{"compound": "ThAsTe", "space_group": "P4/nmm", "method": "r2SCAN+rVV10", "mean Bader basin volume (Th) [Å³]": 22.2, "mean Bader basin volume (As) [Å³]": 24.5, "mean Bader basin volume (Te) [Å³]": 35.2}